First-principles data

Within r2SCAN molecular dynamics, the recoil ejection of HfCl(OH2) from the surface of amorphous HfO2 with 6.7 OH per nm², then modified (added HCl: 3.3 per nm²) (kick along the outward normal to the group fragment of 1 Hf, 1 Cl, 1 O and 2 H as a whole, which has 5 Hf-O bonds to the surface and whose Hf lies 2.37 Å below the highest atom, 1.19 nm² cell at 0 K, one trajectory after a recoil of 11.6 eV, the departing fragment being the kicked atoms with any ligands that hung on them, less any that have broken away) (remark: may be off, as the trajectory didn't conserve energy well; a learned potential made the glass) is found to have a restoring force on the departing fragment at 283.3 fs of 1.79 eV/Å, a restoring force on the departing fragment at 380.8 fs of 1.12 eV/Å and a restoring force on the departing fragment at 430.3 fs of -0.36 eV/Å. The recoil ejection of Zn(OH2) from the surface of reconstructed amorphous InGaZnO₄ with OH, plus 5.2 HF per nm² (single-trajectory MD, 14.45 eV recoil of the whole Zn(OH₂) group along the outward surface normal, 2 Zn-O and 2 Zn-F bonds to the surface, Zn 2.09 Å below the highest atom, 1.16 nm² cell, 0 K, departing fragment including ligands taken along by the kicked atoms and excluding any that broke off) was studied in r2SCAN molecular dynamics (remark: may be off, as the trajectory didn't conserve energy well; a learned potential made the glass), where its restoring force on the departing fragment at 8.8 fs equals 1.98 eV/Å, its restoring force on the departing fragment at 17.8 fs equals 3.39 eV/Å, its restoring force on the departing fragment at 28.3 fs equals 4.76 eV/Å, its restoring force on the departing fragment at 38.8 fs equals 5.40 eV/Å, its restoring force on the departing fragment at 52.3 fs equals 5.23 eV/Å and its restoring force on the departing fragment at 68.8 fs equals 4.32 eV/Å.